Simulation summary

Calculations on the gas-phase abstraction Pt(CH3)3Cp + H → Pt(CH2)(CH3)2Cp + H2 with ωB97M-V//ωB97X-D3(BJ) (remark: this method missed its lab check on transition metals' reaction enthalpies) yield a ΔGr at 1 bar and 100 °C of -22.3 kJ/mol, a ΔGr at 1 bar and 200 °C of -25.3 kJ/mol, a ΔGr at 1 bar and 300 °C of -28.5 kJ/mol and a ΔGr at 1 bar and 400 °C of -31.8 kJ/mol.

Calculations on the gas-phase reaction Mo(cyclo[CH2CHCHCHCHCHCH])(CO)2 + SiH3NHSiH3 → MoH(cyclo[CH2CHCHCHCHCHCH])(N(SiH3)2)(CO)2 (second reactant: a molecular model of an imide bridge; surface modeled: silicon nitride) with ωB97M-V//ωB97X-D3(BJ) (remark: not checked against measurements; the path may end in a higher isomer of the product) yield a ΔGr at 1 bar and 100 °C of 15.3 kJ/mol.

Calculations on the gas-phase reaction WCl5 + SiF(OSiH3)3 → WCl4F + SiCl(OSiH3)3 (second reactant: a molecular model of a fluoride; surface modeled: silica) with ωB97M-V//ωB97X-D3(BJ) (remark: not checked against measurements; strong spin-orbit coupling is left out) yield a ΔGr at 1 bar and 100 °C of 20.1 kJ/mol, a ΔGr at 1 bar and 200 °C of 18.6 kJ/mol, a ΔGr at 1 bar and 300 °C of 17.2 kJ/mol and a ΔGr at 1 bar and 400 °C of 15.7 kJ/mol.

With ωB97M-V//ωB97X-D3(BJ), we obtain for the gas-phase reaction HfCpCl3 + SiH3OH → Hf(OSiH3)CpCl2 + HCl (second reactant: a molecular model of a lone silanol, in its smallest model; surface modeled: silica) (remark: not checked against measurements) a ΔGr at 1 bar and 100 °C of 8.0 kJ/mol, a ΔGr at 1 bar and 200 °C of 11.6 kJ/mol, a ΔGr at 1 bar and 300 °C of 15.3 kJ/mol and a ΔGr at 1 bar and 400 °C of 19.0 kJ/mol.